Calculated properties

compound  system  theory  remark  core-level Ga 2p binding-energy shift (relative to its element's mean in the defect-free film) [eV]
amorphous InGaZnO4  Ga atom (with a share of the trapped electrons; neighbours O at 1.85, 1.88 and 1.90 Å; nearest metal In at 2.62 Å; 1.63 Å from the defect) at an O vacancy (charge 0; the missing O was bonded to 1 In, 1 Ga and 1 Zn; nearest metals In at 1.6 Å, Ga at 1.6 Å, Zn at 2.7 Å, Zn at 3.1 Å and Ga at 3.4 Å)  HSE06 ΔSCF on r2SCAN geometries  not checked against measurements; a learned potential made the glass  -0.73
non-crystalline In–Ga–Zn oxide with [In]:[Ga]:[Zn] = 1:3:2  Ga atom (neighbours O at 1.85, 1.88 and 1.89 Å; H at 1.58 Å; nearest metal Zn at 2.91 Å; 1.58 Å from the defect) at interstitial H (charge -1; as H on metal; nearest metals Ga at 1.6 Å, Ga at 2.5 Å, Zn at 2.8 Å, Zn at 2.9 Å and Zn at 3.4 Å)  LAK ΔSCF on r2SCAN geometries  not checked against measurements; a learned potential made the glass; usually not the lowest form at this charge; includes a lasting rearrangement of the glass; without the cell's charged background, about 0.2 eV higher per unit of positive charge  -0.50